First-principles data

According to r2SCAN, rhombohedral IrNiBa₂ in R3m (remark: the magnetic order is undecided) has a largest atomic magnetic moment of 0.08 μB and a magnetisation μ0M of 0.05 T.